DFT results

Calculations on the initial uptake of bis(ethylcyclopentadienyl)ruthenium with no inhibitor on Ru(0001), with a full layer of H in fcc hollows versus methylated amorphous SiO2 (a model of SiOCH), with 2.8 Si-CH3 and 1.4 OH per nm² (10 Pa precursor partial pressure) with transition-state theory on rev-vdW-DF2//r²SCAN+rVV10 (no better than guessing on published processes) (remark: this method missed its lab check on sticking probabilities; first steps on ideal surfaces, not a film's selectivity; one patch of a glass that a learned potential made; the limits are for a further step that takes 1 s or no time; the slab may have a lower form; this approach missed its lab check on selectivity; uptake on H-covered Ru may be too high; uptake on SiOCH may be too high) yield a lower limit of log10 of the uptake rate on H-covered Ru over that on SiOCH (150 °C) of 4.0 and a upper limit of log10 of the uptake rate on H-covered Ru over that on SiOCH (150 °C) of 7.0.